Formula & Space group & System & Functional & Remark & Result \\
\hline
hexagonal tantalum nitride (TaN) & P$\bar{6}$m2 & Cl interstitial (Cl$_{\mathrm{i}}$), most stable site, Cl takes a site of N and pushes that atom out, Cl next to 6 Ta and 4 N, host N displaced off the lattice sites, Cl taken from HCl with release of H2 & RPBE on rescaled r²SCAN geometries & not checked against measurements; the small cell strains the interstitial, raising its energy & dissolution energy neglecting zero-point vibrations 10.02 eV; energy of dissolution (r2SCAN ZPVE included) 10.06 eV \\
breaking of the Si-Ge bond in a cluster model of SiGe, SiF$_3$-Ge(SiH$_3$)$_3$, on reaction with F⁻ in the aqueous phase & - & 3 further explicit waters, etchant at 1 mol/L, associative path & ωB97M-V/SMD//B3LYP-D4 & this method missed its lab check & G$_{rel}$ of the 1st intermediate (adduct, T = 25 °C, referenced to separated reactants) -26.5 kJ/mol; Gibbs energy at 25 °C of the second transition state, where the silicon–oxygen bond forms, referenced to infinitely separated reactants -11.0 kJ/mol; second-intermediate free energy referenced to the free reactants (adduct, 25 °C) -20.9 kJ/mol; Gibbs energy ΔG of the Si–Ge bond-breaking transition state TS3 at 25 °C referenced to infinitely separated reactants -9.1 kJ/mol; ΔG(isolated reactants → IM3) at 25 °C (bond broken and new group on the center in IM3) -18.9 kJ/mol; G(INT4) − G(separated reactants), bond broken, new group on the center, 25 °C -15.0 kJ/mol \\